r²SCAN run on PdSe (P42/m) finished: density of states within about 0.4 eV of the Fermi energy = 0.304 states/eV per atom
MS-PBEl run on TaSi2C3 (I-4m2), neutral H interstitial, 30-atom cell finished: density of states within about 0.4 eV of the Fermi energy = 0.285 states/eV per atom
DFT-LDA run on ZrPtSe2Te2 (P-3m1), neutral Pt vacancy, 24-atom cell finished: density of states within about 0.4 eV of the Fermi energy = 0.404 states/eV per atom
HSE run on WSn3S4Se4 (R3m), P substituting for S (next to 3 Sn), 1 in 8 (remark: doubtful: the average over energy may be far from the value at the Fermi level itself, and can even change the other way) finished: density of states within about 0.4 eV of the Fermi energy = 0.356 states/eV per atom